HSE predicts that Lu_{La} in La2Zn3Ga4Sn [C222] (1 in 6) has a density of states within about 0.4 eV of the Fermi level of 0.240 states/eV per atom.
r²SCAN predicts that W_{V} in iron vanadate [I-4m2] (1 in 4) has a substitution energy of 1.1 eV.
r²SCAN gives AgAuPdSn [P3m1] an energy of formation of 0.0 eV per atom.
GGA-PBEsol predicts that a (100) slab of ScPd7Ga2 [I4/mmm] (8.0 Å film) has a density of states within about 0.2 eV of the Fermi level of 0.366 states/eV per atom.
HSE gives CdZn2STe2 [Imm2] a theoretical band gap of 1.6 eV.
r²SCAN gives Be_{Fe} in L21 FeCo2Ga (1 in 8) (remark: doubtful: it includes the strain energy of another functional's geometry) a substitution energy of 1.0 eV.
CHGNet 0.3.0 (machine-learned potential) gives CdCoOS [P4/nmm] an elastic constant C44 of 8.31 GPa and a Poisson's ratio (Hill average) of 0.355.
SOGGA predicts that Cd substituting for Zn in ZnV2O4 [I41/amd] (1 in 4) (remark: not the ground state) has a density of states within about 0.4 eV of the Fermi level of 0.625 states/eV per atom, a spin polarisation near the Fermi level of 81.32 %, a net spin moment of the cell of 15.81 μB and a largest spin moment on one atom of 1.824 μB.
MACE-MPA-0 (machine-learned potential) gives La4CuO7 [C2/m] a shear modulus (Hill average) of 48.31 GPa, a Young's modulus (Hill average) of 127.3 GPa and a Poisson's ratio (Hill average) of 0.317.
GGA-PBEsol predicts that the (001) surface of ZrPdSb [Pnma] (4.0 Å film) has a density of states within about 0.2 eV of the Fermi level of 1.357 states/eV per atom.
HSE12s gives the (10-11) surface of LaLuO3 [R-3] (9.6 Å film) an ionization potential of 5.0 eV.
HSE predicts that a (100) slab of ordered Cd0.6Hg0.4Te [Imm2] (4.6 Å film) has a mean distance to the nearest neighbour of 2.755 Å, a distance between the film's outermost nuclei of 2.827 Å and a shortest distance between two atoms of 2.749 Å.
PET-MAD-S 1.6 (machine-learned potential) gives NbRhP [Pnma] a shear modulus (Hill average) of 65.48 GPa, a Young's modulus (Hill average) of 177.5 GPa, a Poisson's ratio (Hill average) of 0.356, a longitudinal speed of sound in a polycrystal of 5.769 km/s, a transverse speed of sound in a polycrystal of 2.731 km/s and an elastic Debye temperature of 376.9 K.
r²SCAN gives NaMnSi2O6 [C2/c] a largest spin moment on one atom of 3.448 μB.
optB88-vdW gives Al_{In}^{×} (site 1 of 2) in In2AlN3 [P6_3mc] (48-atom cell) a theoretical widest gap near the Fermi level of 0.567 eV and a theoretical gap between filled and empty levels of 0.567 eV.
SevenNet-0+D3(BJ) (machine-learned potential) predicts that V_{O}^{×} (next to 1 Al and 3 Mg) in MgLuAlO4 [R3m] (28-atom cell, from the pure elements) has a defect formation energy of 7.2 eV.